{"formula": "MgAl2O4", "sg": "Fd-3m", "case": "cleavage on the (311) plane, spinel structure, a cut that shares one atomic plane's atoms between the two sides, with O outermost on both sides", "xc": "HSE06 on r2SCAN geometries", "remark": "not checked against measurements; may depend on the slab's thickness", "relaxed W_sep (1×1 cell, total for the two surfaces) [J/m2]": 3.86}
{"formula": "amorphous In-Ga-Zn oxide (In:Ga:Zn = 2:1:1)", "case": "O atom (bonded to 2 In and 1 Zn; 3.85 Å from the defect) at an O vacancy holding two H (charge +2; as one H on metal and a hydroxyl; the missing O was bonded to 2 In and 2 Zn; nearest metals Zn at 1.9 Å, In at 2.2 Å, In at 2.2 Å, Zn at 2.6 Å and Zn at 3.5 Å)", "xc": "r²SCAN", "remark": "not checked against measurements; a learned potential made the glass; without the cell's charged background, about 0.2 eV higher per unit of positive charge; with the core hole its sign may differ", "O 1s BE shift (initial state only) vs. mean O BE of the defect-free film [eV]": 0.03, "initial-state ΔBE(O 1s) vs. the same atom without the defect [eV]": 0.27}
{"formula": "amorphous gallium-zinc oxide (1:1 Ga:Zn)", "case": "Ga atom (neighbours O at 1.87, 1.92, 1.99 and 2.21 Å; nearest metal Ga at 2.89 Å; 1.8 Å from the defect) with the most spin in its sphere at an O vacancy (charge +1; the missing O was bonded to 2 Ga and 1 Zn; nearest metals Ga at 1.8 Å, Zn at 2.0 Å, Ga at 2.7 Å, Ga at 3.5 Å and Ga at 3.6 Å)", "xc": "HSE06 on r2SCAN geometries", "remark": "a learned potential made the glass; this form is never the stable one in HSE06", "integrated s spin density within the atom's PAW sphere [electrons]": 0.143, "p-projected spin density integrated over the atomic PAW sphere [electrons]": 0.119, "atomic d spin population ρ_d within the PAW radius [electrons]": 0.005}
{"formula": "amorphous Ga2O3", "case": "O atom (bonded to 4 Ga; to 3 Ga without the defect; 3.40 Å from the defect) at an O vacancy (charge +2; the missing O was bonded to 3 Ga; nearest metals Ga at 2.1 Å, Ga at 2.4 Å, Ga at 3.0 Å, Ga at 3.2 Å and Ga at 3.5 Å)", "xc": "HSE06 on r2SCAN geometries", "remark": "such values missed their lab check; a learned potential made the glass; the structure isn't a minimum in HSE06; includes a lasting rearrangement of the glass", "¹⁷O quadrupole coupling constant (C_Q) [MHz]": 3.82}
{"formula": "homogeneous gas reaction MoOCl4 + SiH2 → MoO(SiH2Cl)Cl3 (bond insertion)", "xc": "CCSD(T)//ωB97X-D3(BJ)", "remark": "the same calculation in ωB97M-V missed its lab check on transition metals' reaction enthalpies; a species has a lower, rearranged form", "heat of reaction ΔH at 298 K [kJ mol⁻¹]": -289.6}
{"formula": "gas-phase dissociative electron attachment e⁻ + AlMe(OSiMe3) → AlMe + OSiMe3⁻", "xc": "CCSD(T)//ωB97X-D3(BJ)", "remark": "not checked against measurements", "0 K thermochemical limit for the reaction [eV]": 1.22}
{"formula": "sinoite (Si2N2O)", "case": "V_Si center, charge -4, atom: Si with 2 N at 1.59 to 1.77 Å and 2 O at 1.69 to 1.71 Å, part of the defect", "xc": "r2SCAN ΔSCF", "remark": "such values missed their lab check; the frozen core may make Si's shifts 10 to 20% too large", "Si 2p core-level shift (CLS) referenced to the ideal bulk crystal [eV]": -3.40, "initial-state component of the silicon 2p XPS chemical shift, referenced to the defect-free host [eV]": -3.43, "final-state contribution to the Si 2p core-level shift relative to the perfect crystal [eV]": 0.03}
{"formula": "5-layer stack of MoS2 in AbA CaC BcB CbC BcB stacking", "case": "atomic planes listed from the bottom, A/B/C for anions and a/b/c for cations", "xc": "DFT-LDA", "remark": "not checked against measurements; the LDA lacks long-range dispersion", "interlayer binding energy E_b per interface [meV/Å^2]": 12.73}
{"formula": "Sn(NMe2)4 adsorbed on hydroxylated bixbyite Y2O3(111), with 3.1 bridging OH per nm²", "case": "molecular adsorption, coverage 0.52 nm⁻²", "xc": "r2SCAN+rVV10", "substrate deformation energy E_def,sub [eV]": 0.64, "deformation energy of the adsorbate [eV]": 1.45, "interaction energy of the deformed adsorbate and surface [eV]": -4.36, "non-local van der Waals contribution to the adsorption energy [eV]": -0.91}
{"formula": "gas-phase reaction MoO2Cl → MoOCl + O", "xc": "ωB97M(2)//PBE0-D3(BJ)", "remark": "not checked against measurements", "ΔH_rxn at 298 K [kJ mol⁻¹]": 623.8}
{"formula": "adsorbed N atom on RuAl(100) with Al termination", "case": "least strongly bound atom of the N adlayer (9.8 nm⁻², 7 per cell), lowest-energy site, other adatoms remaining on the surface", "xc": "rev-vdW-DF2", "largest N-induced displacement of a host atom (all N atoms in the cell combined) [angstrom]": 0.46, "total host strain energy E_strain from all N atoms in the cell [eV]": 5.13}
{"formula": "the gas-phase dissociative ionization e⁻ + Ru(cod)(CO)3 → Ru(cod)(CO)2 + CO⁺ + 2 e⁻", "case": "cod: 1,5-cyclooctadiene", "xc": "ωB97M-V//ωB97X-D3(BJ)", "remark": "not checked against measurements", "0 K thermochemical limit for the reaction [eV]": 15.60}